Simulation summary

compound & symmetry & system & functional & remark & result \\
\hline
Fe$_{4}$Pt$_{3}$ & R3 & - & PBEsol & - & enthalpy of formation -0.10 eV/atom \\
L12 FePd$_{3}$ & - & - & LDA & - & volume per atom 13.6 Å³ per atom \\
Mo$_{3}$Nb$_{4}$W$_{2}$ & P-3m1 & (0001)-plane biaxial strain: +1%, cell clamped out of plane & mBEEF & - & calculated bandgap energy 0.00 eV \\
BaCu$_{2}$Pt$_{3}$ & P6/mmm & +1.2% uniaxial strain parallel to [0001] & mBEEF & - & density of states N(E) averaged over approximately E$_{F}$ ± 0.2 eV 0.463 states/eV per atom \\
K2NiF4-type distrontium ruthenate & - & under 15 GPa pressure & MS1 & - & calculated bandgap energy 0.00 eV \\
BaS$_{4}$Ti & C2/c & under biaxial strain of -1% in the (100) plane & r2SCAN & - & d$_{max}$ from S to its first coordination shell 2.232 Å; lattice strain perpendicular to the (100) planes 0.766 % \\
MgPb$_{3}$SnTe$_{5}$ & R3m & uniaxial strain ∥ [11-20]: -3%, transverse dimensions constant & vdW-DF2 & - & average electron effective mass 0.20 mₑ \\
Co2Cu2Ni3 & Cm & - & PBEsol & - & enthalpy of formation 0.08 eV/atom \\
AuNb$_{2}$ & C2/m & - & HISS & - & volume per atom 17.7 Å³ per atom \\
CrO$_{6}$Sr$_{2}$Ta & P4/mcc & - & HSE06 & not the ground state & maximum site-projected spin moment 2.805 μB; median optical transition energy E$_{med}$ 9.495 eV \\
Ta$_{5}$Ti$_{2}$ & I4/mmm & (100)-plane biaxial strain: -3.6%, cell clamped out of plane & PET-OMAD-S (machine-learned potential) & - & ΔE vs. the undeformed cell 47.87 meV per atom; direction-averaged in-plane stress σ$_{ip}$ (positive for tension) -13.45 GPa \\
Cr$_{2}$NiO$_{6}$Ti & R3 & - & r2SCAN & without LO-TO splitting & ω$_{max}$(Γ) 678 1/cm \\